{"compound": "gas-phase oxidative addition of H₂ to RuH₂(PF₃)₃ to form RuH₄(PF₃)₃", "method": "PBE0-D3(BJ)//ωB97X-D3(BJ)", "remark": "the same calculation in ωB97M-V missed its lab check on transition metals' reaction enthalpies; a species has a lower, rearranged form", "298 K reaction enthalpy [kJ mol⁻¹]": -62.4}
{"compound": "elemental ruthenium (Ru)", "space_group": "Fm3̄m", "system": "Te_Ru at the ISF on the (111) plane", "method": "r²SCAN (VASP)", "remark": "not checked against measurements; the reference site may not be converged", "E_seg at the site nearest the fault plane, negative for binding [eV]": 0.852, "segregation energy at the lowest-energy site near the fault (negative = bound) [eV]": -0.026}
{"compound": "amorphous gallium zinc oxide with an atomic Ga:Zn ratio of 2:1", "system": "O atom (bonded to 1 Ga and 2 Zn at 1.82 to 1.97 Å), defect-free, melt-quenched sample 1", "method": "r²SCAN", "remark": "such values missed their lab check; a learned potential made the glass; the sign means little, as η is near 1", "¹⁷O quadrupolar coupling constant C_Q [MHz]": -3.61, "asymmetry parameter η of the electric field gradient tensor": 0.90}
{"compound": "W/W(100), single adatom", "method": "r²SCAN+rVV10", "remark": "this method missed its lab check on metal adatoms; probably depends on the cell's size; the program warned about an electronic state; the slab's magnetism may be an artefact", "energy of adsorption from the free atom (negative for stable adsorption) [eV]": -7.750}
{"compound": "SiMe3(NHSiMe3) adsorbed on hydroxylated α-Al2O3(0001), with 15.3 bridging OH per nm²", "system": "molecular adsorption, coverage 0.73 nm⁻²", "method": "r²SCAN+rVV10", "Q_Bader(adsorbate), net [e]": -0.01, "vacuum level shift ΔE_vac due to adsorption [eV]": 0.24}
{"compound": "amorphous multicomponent oxide with In, Ga and Zn cations in a mole ratio of 4:1:1", "system": "In atom (bonded to 5 O and 1 H; to 5 O without the defect; 2.21 Å from the defect) at an O vacancy holding two H (charge +2; as one H on metal and a hydroxyl; the missing O was bonded to 4 In; nearest metals In at 2.1 Å, In at 2.2 Å, In at 2.3 Å, In at 2.7 Å and In at 3.6 Å)", "method": "LAK on r²SCAN geometries", "remark": "such values missed their lab check, which had only other elements; a learned potential made the glass; includes a lasting rearrangement of the glass", "¹¹⁵In NQCC (C_Q) [MHz]": 280}
{"compound": "ZrO₂, polar orthorhombic phase (Pca21)", "system": "(111)-oriented film under -3% epitaxial (biaxial) strain, coherent switching by the shift-across (SA) path through Pbcm", "method": "DFT-LDA", "remark": "the same calculation in r2SCAN+rVV10 missed its lab check; real films switch at far lower fields", "intrinsic coercive field from the maximum slope of the switching path, forward [MV/cm]": 12.0, "intrinsic E_c from the steepest slope of the path (backward) [MV/cm]": 12.1}
{"compound": "underdense amorphous InGaZnO₄ of density 4.75 g/cm³", "system": "Zn atom (bonded to 4 O; 3.94 Å from the defect) at interstitial H (charge -1; as a hydroxyl; nearest metals Ga at 2.4 Å, Zn at 2.6 Å, In at 2.6 Å, Ga at 3.0 Å and Ga at 3.1 Å)", "method": "HSE06 on r²SCAN geometries", "remark": "such values missed their lab check; a learned potential made the glass; metals trap two of the electrons, and in HSE06 such forms are almost never as stable as charge +1; includes a lasting rearrangement of the glass", "⁶⁷Zn NMR quadrupolar coupling parameter C_Q [MHz]": 23.5}